Simulation summary

At the r2SCAN level, Ba4IrGa in C2/c shows a per-atom electron population of the occupied Ga(4p) states of 3.3 and a centroid of the occupied Ga 4p PDOS (E_F = 0) of -0.67 eV.

At the r2SCAN level, SnTaV3O12 in R3c shows a hole effective mass in the ab plane of 4.6 m₀ and a hole eff. mass (c direction) of 4.2 m₀.

At the r2SCAN level, ordered La5Sn1.5Ge1.5 in P-62m shows a per-atom electron population of the occupied Sn(5p) states of 3.0, a centroid of the occupied Sn 5p PDOS (E_F = 0) of -1.70 eV, a per-atom electron population of the occupied Ge(4s) states of 1.4, a centroid of the occupied Ge 4s PDOS (E_F = 0) of -7.80 eV, a per-atom electron population of the occupied Ge(4p) states of 3.0 and a centroid of the occupied Ge 4p PDOS (E_F = 0) of -1.62 eV.

At the r²SCAN+rVV10 level, C14H12N4O3S in P2_1 shows an enthalpy of formation of -0.06 eV per atom.